Calculated properties

compound; symmetry; case; method; remark; result
β-Si3N4(0001) with NH2 and NH coverages of 6.0 and 6.0 nm⁻²; -; "band of the Si-N stretch of NH2 bonded to Si (mixed with the motion of the slab's own bonds; one mode per cell) at the reacting site before the step N-H* + Si(nPr)Cl3 → N-Si(nPr)Cl2* + HCl, slab model with a cell area of 1.5 nm²"; rev-vdW-DF2; such values missed their lab check in r2SCAN+rVV10; harmonic frequency 815 cm^-1
a-SiO2 (4.1 OH/nm²); -; band of the antisymmetric C-H stretch of CH3 bonded to Si (4 modes per cell) at the reacting site after the step O-H* + SiMe3Cl → O-SiMe2Cl* + CH4, slab model with a cell area of 1.5 nm²; r2SCAN+rVV10; "such values missed their lab check in r2SCAN+rVV10; one small patch, and a learned potential made the glass; the product may have lower forms"; "intensity-weighted band centre (harmonic) 3112 cm^-1; anharmonic wavenumber ν̃_anh (Morse approximation) 2987 cm^-1; harmonic wavenumber after deuteration (H → D) 2302 cm^-1"
4H-silicon carbide; -; titanium-for-silicon substitution next to a nitrogen interstitial defect, 4H polytype, charge -1, Cs symmetry, local vibrational mode: the highest of 4, an asymmetric C-N-Si stretch; PBEsol at r2SCAN's lattice; -; harmonic vibrational frequency 1406 cm^-1
otherwise hydrogen-saturated 2×1 silicon (001) surface; -; band of the scissor of SiH2 bonded to two Si (one mode per cell) at the reacting site after the step Si2H6(g) → Si2H5* + H* (at the two atoms of one dimer (bare Si and bare Si)), slab model with a cell area of 2.4 nm²; PBEsol; the product may have lower forms; harmonic frequency 864 cm^-1
hydroxylated α-Al2O3(0001), with 15.3 bridging OH per nm²; -; "band of the rock of CH3 bonded to N (mixed with the antisymmetric deformation of CH3 bonded to N; the highest in wavenumber of 3 such; one mode per cell) at the reacting site after the step O-H* + SiMe2(NMe2)2 → O-SiMe2(NMe2)* + HNMe2, 1.4 nm² cell"; PBEsol; "such values missed their lab check in r2SCAN+rVV10; the product may have lower forms"; harmonic frequency 1242 cm^-1
w-aluminum nitride; -; missing nitrogen atom next to a hydrogen interstitial defect, charge +2, C3v symmetry, local vibrational mode: the only one, 2-fold degenerate; HSE06 at r2SCAN's lattice; the H fills the vacancy; harmonic vibrational frequency 958 cm^-1
hydroxylated m-HfO2(-111) (2.3 terminal OH and 2.3 μ-OH per nm²); -; loss peak (mostly the O-H stretch of OH bonded to Hf) in the infrared difference spectrum (after less before, reacting groups only, field normal to the surface, 20 cm-1 line width) of the step Mo(CO)6 → Mo(CO)5* + CO, slab model with a cell area of 1.3 nm²; r2SCAN+rVV10; "such values missed their lab check in r2SCAN+rVV10; the product may have lower forms"; harmonic frequency 3812 cm^-1
bixbyite In2O3; Ia-3; Al on In's site next to interstitial H, charge +1, C1 symmetry, local vibrational mode: the 3rd highest of 4, a bend or wag of H across its bond to O; RPBE at r2SCAN's lattice; -; harmonic vibrational frequency 817 cm^-1